Simulation summary

[r2SCAN+rVV10] Si44N62H26 model of a-SiN:H with 20% hydrogen content, reaction Si-N + H2O → Si-OH + H-N of one molecule with one Si-N bond, at a typical 1.8 Å bond making Si–N–Si angles of 113° and 140°, target Si bonded to 4 N, leaving N to 3 Si (remark: barely checked against measurements; the glass is a bond-switching model; probably about 0.2 eV too low, to judge by coupled cluster on molecules; the attacked bond doesn't fully break): activation barrier (from the molecule's lowest state beside the bond) = 2.22 eV
[RPBE//r2SCAN+rVV10] bare cobalt(0001), reaction MoO2Cl2 → MoOCl2* + O*, 0.84 nm² periodic slab model (remark: r2SCAN+rVV10 missed its lab check on barriers): activation barrier (from the adsorbed state) = 0.69 eV, transition-state energy (relative to the separated reactants) = 0.23 eV
[rev-vdW-DF2//r2SCAN+rVV10] H-terminated Si(100)-(2×1) with one H per dimer atom, reaction Si-H* + MoCl5 → Si-Cl* + MoHCl4 (ligand's swap with surface hydrogen), 1.18 nm² simulation cell (remark: not checked against measurements): activation barrier (from the adsorbed state) = 0.64 eV, transition-state energy (relative to the separated reactants) = -0.08 eV, reverse barrier (from the adsorbed products) = 0.45 eV, overall barrier (largest rise from any state to a later one, desorption included) = 0.64 eV
[ωB97M-V//r2SCAN+rVV10] fully strained Si0.75Ge0.25(001)-(2×1) on the Si lattice, H-covered, in-plane strain −1.0%, reaction H* + H* → H2(g) (recombinative desorption) at the two atoms of one dimer (Si-H and Si-H), 2.36 nm² simulation cell (remark: r2SCAN+rVV10 missed its lab check on barriers; one random arrangement of the alloy): activation barrier = 2.92 eV, reverse barrier (from the adsorbed products) = 0.65 eV
[rev-vdW-DF2//r2SCAN+rVV10] clean TiN(100), reaction Mo(NtBu)2(NMe2)2 → Mo(NtBu)2(NMe2)* + NMe2* (Mo(NtBu)2(NMe2)2 = bis(tert-butylimido)bis(dimethylamido)molybdenum) at a full inhibitor layer of acetylacetone (enol) (bound by Hacac → C5H7O2* + ½ H2; 3.4 per nm²), 1.78 nm² periodic slab model (remark: not checked against measurements; from a constrained structure, not a true saddle; its electronic state is in doubt): activation barrier (from the adsorbed state) = 4.38 eV
[RPBE//r2SCAN+rVV10] clean NiSi(010) facet (space group No. 62 in the Pnma setting, shortest lattice vector b), reaction aniline → C6H6N* + H* (by C-H scission), 1.13 nm² periodic slab model (remark: r2SCAN+rVV10 missed its lab check on barriers; the slab has a lower form): activation barrier (from the adsorbed state) = 0.79 eV, transition-state energy (relative to the separated reactants) = 0.47 eV
[optB88-vdW//r2SCAN+rVV10] amorphous WO3 with 4.1 OH per nm² (a model of tungsten's native oxide), carrying the product of Mo(CO)6 → Mo(CO)5* + CO, reaction Mo(CO)5* + H2 → Mo(CO)5(H2) (which leaves the surface), 1.46 nm² periodic slab model (remark: not checked against measurements; one patch of a glass that a learned potential made; the precursor's own reaction is doubtful): activation barrier (from the adsorbed state) = 0.60 eV, transition-state energy (relative to the separated reactants) = 0.45 eV, reaction energy (from the separated reactants to the adsorbed products) = 0.04 eV, reaction energy (from the separated reactants to the separated products) = 0.72 eV, desorption energy of the gaseous product = 0.68 eV
[RPBE//r2SCAN+rVV10] W(110), with half a layer of O in threefold hollows (2×1), reaction H2 → H* + H*, 1.13 nm² cell (remark: r2SCAN+rVV10 missed its lab check on barriers; the saddle may be that of another motion): activation barrier (from the adsorbed state) = 0.23 eV, transition-state energy (relative to the separated reactants) = 0.25 eV
[HSE06-D3(BJ)//r2SCAN+rVV10] Si(001) 2×1 surface, H-terminated away from the reaction site, with one As atom immediately beneath the site, reaction Cl* + H* → HCl(g) (recombinative desorption) at neighbouring atoms of two dimers in one row (Si-Cl and Si-H), 2.36 nm² simulation cell (remark: r2SCAN+rVV10 missed its lab check on barriers; its electronic state is in doubt): activation barrier = 1.95 eV, overall barrier (largest rise from any state to a later one, desorption included) = 2.08 eV
[RPBE//r2SCAN+rVV10] fluorinated (-111)-oriented slab of monoclinic HfO2 with 18.3 × 10¹⁴ fluorine atoms per cm², ligand transfer F* + AlCl3 → Cl* + AlFCl2, which hands Cl to a top Hf atom (originally bonded to 5 F and 3 O), in-plane supercell area: 1.31 nm2 (remark: r2SCAN+rVV10 missed its lab check on barriers; no saddle was found; other bonds change too; the starting site has a lower form; the surface is metastable, as it has a lower form): activation barrier (from the adsorbed state) = 0.34 eV
[r2SCAN+rVV10] Si(001)-2×1 surface with a single subsurface C atom beneath the reactive site, otherwise clean, reaction H* + H* → H2(g) (recombinative desorption) at neighbouring atoms of two dimers in one row (Si-H and Si-H), 2.36 nm² simulation cell (remark: this method missed its lab check on barriers; a bare dimer is flat rather than buckled in some state; a state with two lone dangling bonds may have a lower, spin-polarized form): activation barrier = 2.69 eV, reverse barrier (from the adsorbed products) = 0.49 eV
[ωB97M-V//r2SCAN+rVV10 with a CCSD(T) cluster correction] H-terminated Si(001)-(2×1), reaction SiH4(g) + H* → SiH3* + H2(g) (exchange with a surface group; the two bonds swap partners) at a surface Ge atom next to Si, 2.36 nm² simulation cell (remark: not checked against measurements): activation barrier (from the adsorbed state) = 2.74 eV, transition-state energy (relative to the separated reactants) = 2.48 eV, reverse barrier (from the adsorbed products) = 2.81 eV, overall barrier (largest rise from any state to a later one, desorption included) = 2.74 eV